Simulation summary

* tetragonal Ag1 Cu1 Sb1(100) surface (P4/nmm, tetragonal), 12.5 Å film: vdW-DF3-opt2 surface energy 0.83 J/m2
* tetragonal Ag1 Rh2 Sc3(110) surface (P4/mmm, tetragonal), 4.5 Å film: GGA-PBEsol surface energy 1.43 J/m2
* PbCd2ZnSe4 (Cm), (010) surface, 10.6 Å film: HSEsol (remark: doubtful: it includes the strain energy of another functional's geometry) surface energy 0.20 J/m2
* monoclinic Co1 Cr1 P2(010) surface (P21/m, monoclinic), 7.7 Å film: DFT-LDA (remark: doubtful: it includes the strain energy of another functional's geometry) surface energy 2.56 J/m2
* orthorhombic Si6 Ta1 V1 W1(010) surface (Fmm2, orthorhombic), 7.9 Å film: GGA-PBEsol surface energy 2.37 J/m2
* trigonal Ni3 Sr2(10-10) surface (P-3m1, trigonal), 7.0 Å film: TM (remark: doubtful: it includes the strain energy of another functional's geometry) surface energy 1.30 J/m2
* tetragonal As2 La1 Zn1(100) surface (P4/nmm, tetragonal), 4.1 Å film: r²SCAN surface energy 0.73 J/m2
* monoclinic Nb1 Ta10(001) surface (C2/m, monoclinic), 7.1 Å film: SG4 (remark: doubtful: it includes the strain energy of another functional's geometry) surface energy 3.04 J/m2
* orthorhombic Pb3 Se1 Te2(100) surface (Pmmn, orthorhombic), 4.5 Å film: DFT-LDA (remark: doubtful: it includes the strain energy of another functional's geometry) surface energy 0.38 J/m2
* hexagonal As1 In2 P1(11-20) surface (P-6m2, hexagonal), 9.7 Å film: r2SCAN+rVV10 (remark: doubtful: it includes the strain energy of another functional's geometry) surface energy 0.76 J/m2
* TbTl3 (Pm-3m), (111) surface, 5.4 Å film: GGA-PBEsol (remark: not the ground state) surface energy 0.69 J/m2
* orthorhombic Ca1 O3 Zr1(010) surface (Cmcm, orthorhombic), 5.2 Å film: HSE surface energy 1.70 J/m2
* CaLaAgTe3 (P21/m), (010) surface, 8.7 Å film: HSE (remark: doubtful: it includes the strain energy of another functional's geometry) surface energy 0.66 J/m2
* MnP-type PtGe (Pnma), (110) surface, 4.7 Å film: GGA-PBEsol surface energy 1.31 J/m2
* monoclinic Cd1 In1 Li1 Se3(010) surface (Cm, monoclinic), 6.3 Å film: r²SCAN surface energy 0.43 J/m2
* SrBiAs (Cmcm), (001) surface, 8.7 Å film: MACE-MPA-0 (machine-learned potential) (remark: doubtful: the cells may differ in a second way, such as a distortion that only some of them made, so their differences needn't come from the stated change) surface energy 0.30 J/m2
* RbNaPb2As2 (P3m1), (11-20) surface, 6.4 Å film: AM05 (remark: doubtful: it includes the strain energy of another functional's geometry) surface energy 0.33 J/m2
* NiAs-type PdTe(10-10) surface, 3.6 Å film: r²SCAN surface energy 0.37 J/m2
* orthorhombic Er1 Zn2(110) surface (Imma, orthorhombic), 3.7 Å film: MACE-MPA-0 (machine-learned potential) surface energy 1.27 J/m2
* rhombohedral Lu1 Na1 O2(11-20) surface (R-3m, rhombohedral), 9.9 Å film: r²SCAN surface energy 1.69 J/m2
* AcHO2 (P21/m), (010) surface, 12.2 Å film: TPSS (remark: doubtful: it includes the strain energy of another functional's geometry) surface energy 0.64 J/m2
* orthorhombic Si1 Ta2(100) surface (Pnma, orthorhombic), 16.8 Å film: GGA-PBEsol surface energy 3.46 J/m2
* tetragonal N3 Y1 Zr2(001) surface (I4/mmm, tetragonal), 7.0 Å film: r²SCAN surface energy 1.76 J/m2
* orthorhombic Co1 Ni1 Pt2(110) surface (Pmm2, orthorhombic), 4.3 Å film: r2SCAN+rVV10 (remark: doubtful: it includes the strain energy of another functional's geometry) surface energy 2.16 J/m2